[r2SCAN meta-GGA] LaCo₂Si (Cmcm): ε″ (interband, 3 eV) = 12, ε″ (interband, 5 eV) = 7.0
[r²SCAN+rVV10 shifted to the HSE06 gap] PtSeS (R3̄m): long-wavelength refractive index = 3.70, clamped-ion dielectric permittivity ε(∞) = 13.7, index of refraction n for 589 nm light = 4.87, long-wavelength refractive-index anisotropy = 0.559, 589 nm birefringence = 1.223, absorption threshold for vertical transitions at α = 1 μm⁻¹ = 1.53 eV
[r2SCAN meta-GGA] CsReF8 (P4/nmm): shear modulus G = 5.8 GPa, elastic modulus (E) = 15.4 GPa, Poisson's ratio (μ) = 0.34, mass density = 4.95 g/cm³, bulk modulus = 15.4 GPa, universal anisotropy = 1.4
[r²SCAN+rVV10] La₅Si₂As₂ (Cmce): shear modulus G = 29.0 GPa, elastic modulus (E) = 76.0 GPa, Poisson's ratio (μ) = 0.31, mass density = 6.00 g/cm³, bulk modulus = 66.3 GPa, universal anisotropy = 0.89